{"formula": "xenotime-type gadolinium(III) arsenate", "case": "+2.25% shear strain between [110] and [001]", "xc": "PBE0", "largest atomic spin magnetic moment [μ_B]": 6.946, "energy relative to the unstrained structure [meV per atom]": 1.254, "σ_shear [GPa]": 1.313}
{"formula": "Mn3Ga", "sg": "Fm-3m", "xc": "DFT (PBEsol)", "remark": "not the ground state", "average volume per atom [A^3/atom]": 11.3}
{"formula": "SnGe3Si6", "sg": "Imm2", "xc": "HSE06 hybrid DFT", "average volume per atom [A^3/atom]": 22.1}
{"formula": "MgZrZn", "sg": "P4/nmm", "xc": "DFT (PBEsol)", "remark": "without LO-TO splitting", "highest optical phonon frequency at Γ [cm⁻¹]": 238}
{"formula": "LiYTe2", "sg": "P-3m1", "xc": "SG4", "electron effective mass [m_0]": 0.40}
{"formula": "MgRhPdGa", "sg": "F-43m", "xc": "HSE06 hybrid DFT", "bulk modulus [GPa]": 153}
{"formula": "Cs6Te2SeS", "sg": "P3", "xc": "r2SCAN meta-GGA", "remark": "without LO-TO splitting", "highest optical phonon frequency at Γ [cm⁻¹]": 367}
{"formula": "Fr2NbOF5", "sg": "I4mm", "xc": "PET-MAD-S 1.6 (machine-learned potential)", "lowest q = 0 optical phonon frequency ν_opt (minus sign if imaginary) [cm⁻¹]": 29.09}
{"formula": "AlTe", "sg": "P-3m1", "xc": "rVV10", "remark": "without LO-TO splitting", "highest optical phonon frequency at Γ [cm⁻¹]": 421}
{"formula": "K2AcSbSe4", "sg": "P2/m", "xc": "HSE06 hybrid DFT", "theoretical VBM–CBM gap [eV]": 1.80}
{"formula": "Si5Ge3Sn2", "sg": "R3m", "xc": "PET-OMat-S (machine-learned potential)", "Hill-averaged shear modulus GH [GPa]": 39.49, "E_VRH [GPa]": 97.61, "elastic modulus C11 [GPa]": 118.0, "elastic modulus C12 [GPa]": 33.05, "elastic modulus C13 [GPa]": 30.47, "elastic modulus C33 [GPa]": 130.7}
{"formula": "NaAg3TiSe4", "sg": "P-43m", "xc": "DFT-LDA", "remark": "without LO-TO splitting", "highest optical phonon frequency at Γ [cm⁻¹]": 315}
{"formula": "RuNiPt2", "sg": "Fm-3m", "xc": "PET-OMat-S (machine-learned potential)", "lowest q = 0 optical phonon frequency ν_opt (minus sign if imaginary) [cm⁻¹]": 94.54}
{"formula": "AgCuAl2Te4", "sg": "I-42m", "xc": "r2SCAN meta-GGA", "theoretical Eg (direct) [eV]": 1.007}
{"formula": "NiCu2Sn4", "sg": "C2/m", "case": "+2% uniaxial strain along [001]", "xc": "r2SCAN meta-GGA", "theoretical VBM–CBM gap [eV]": 0.00}
{"formula": "ZrCoGe2", "sg": "P4/nmm", "xc": "vdW-DF3-opt1", "density of states within about 0.2 eV of the Fermi energy [states/eV per atom]": 0.519}
{"formula": "La2AsTe", "sg": "R-3m", "xc": "DFT (PBEsol)", "bulk modulus [GPa]": 66}
{"formula": "Hf3Ge3N8", "sg": "R-3m", "case": "-3% biaxial strain in the (11-20) plane", "xc": "SevenNet-0 (machine-learned potential)", "energy relative to the unstrained structure [meV per atom]": 23.37, "direction-averaged in-plane stress σip (positive for tension) [GPa]": -10.39}
{"formula": "Rb2K2BeP2", "sg": "R-3m", "xc": "DFT (PBEsol)", "elastic modulus C33 [GPa]": 42.85, "elastic modulus C44 [GPa]": 3.58, "maximum zone-centre phonon frequency ω_max of the modelled cell [cm⁻¹]": 856.8, "Hill-averaged Poisson ratio": 0.322, "vL (polycrystal) [km/s]": 3.479, "S-wave velocity of the polycrystalline material [km/s]": 1.785}
{"formula": "Zr2TaNbGe2", "sg": "Immm", "case": "-1.5% biaxial strain in the (001) plane", "xc": "r2SCAN meta-GGA", "remark": "without LO-TO splitting", "highest optical phonon frequency at Γ [cm⁻¹]": 285}
{"formula": "CaTl2I4", "sg": "C2/m", "xc": "optB88-vdW", "remark": "doubtful: it relaxed to a cell whose proportions differ from the given one's by over 8%", "average volume per atom [A^3/atom]": 39.3}
{"formula": "HfTa2W3C6", "sg": "P4mm", "xc": "DFT-LDA", "density of states within about 0.4 eV of the Fermi energy [states/eV per atom]": 0.397}
{"formula": "InAuSn", "sg": "F-43m", "xc": "HSE06 hybrid DFT", "average volume per atom [A^3/atom]": 24.5}
{"formula": "Sr2Ag3AuAl6", "sg": "P-6m2", "xc": "HSE06 hybrid DFT", "density of states within about 0.4 eV of the Fermi energy [states/eV per atom]": 0.243, "Hill-averaged shear modulus GH [GPa]": 48.08, "E_VRH [GPa]": 118.3, "maximum zone-centre phonon frequency ω_max of the modelled cell [cm⁻¹]": 356.1, "ΔH_mix relative to SrAg2Al3 (P6/mmm) and SrAu2Al3 (P6/mmm) [meV per atom]": -1.73, "Hill-averaged Poisson ratio": 0.231}